{"compound": "PdNiCuIn", "space_group": "No. 47", "method": "SevenNet-0 (machine-learned potential)", "energy of formation [eV/atom]": -0.20}
{"compound": "BAlN2", "space_group": "No. 29", "system": "ε_biax = -3% in the (001) plane", "method": "HSE06@PBE", "theoretical smallest direct gap [eV]": 6.445}
{"compound": "VNi2Si", "space_group": "P21/m", "system": "at 5 GPa", "method": "DFT (r2SCAN)", "density of states within about 0.2 eV of the Fermi level [states/eV per atom]": 0.610}
{"compound": "BaZrPb2O6", "space_group": "No. 99", "method": "MACE-MPA-0 (machine-learned potential)", "volume [Å³/atom]": 15.9}
{"compound": "LaTa2Si2", "space_group": "No. 139", "method": "PET-OMAD-S (machine-learned potential)", "remark": "without LO-TO splitting", "top optical phonon [cm-1]": 353}
{"compound": "CsNa2TaSe3O", "space_group": "No. 8", "method": "GW (G0W0@HSE06)", "theoretical band gap [eV]": 4.64}
{"compound": "Mg2ZrTiO6", "space_group": "No. 146", "system": "ε_biax = +1% in the (11-20) plane", "method": "DFT (PBEsol)", "volume [Å³/atom]": 10.9}
{"compound": "Heusler-type Mn3Si", "system": "-1% axial strain in the [111] direction", "method": "PBEsol+DMFT", "largest lasting moment of a d shell in the paramagnet [μB]": 2.196, "largest instantaneous moment of a d shell [μB]": 2.681}
{"compound": "TaPd7", "space_group": "No. 139", "method": "SevenNet-0 (machine-learned potential)", "energy of formation [eV/atom]": -0.30}
{"compound": "YAgAl", "space_group": "No. 12", "method": "DFT (PBEsol)", "density of states within about 0.2 eV of the Fermi level [states/eV per atom]": 0.586, "shear modulus (Hill average) [GPa]": 40.36, "Young's modulus (Hill average) [GPa]": 104.4, "energy relative to the Imm2 structure [meV/atom]": 23.11, "Poisson's ratio (Hill average)": 0.293, "longitudinal speed of sound in a polycrystal [km/s]": 4.826}
{"compound": "HfNi4Zn2Ge", "space_group": "No. 123", "method": "PBEsol+DMFT", "largest lasting moment of a d shell in the paramagnet [μB]": 0.051, "largest instantaneous moment of a d shell [μB]": 0.973, "mass enhancement of the quasiparticles": 1.181}
{"compound": "Ba4O2TeSe", "space_group": "No. 38", "system": "fixed Sr4O2TeSe cell", "method": "DFT (r2SCAN)", "median energy of the optical transitions [eV]": 6.430}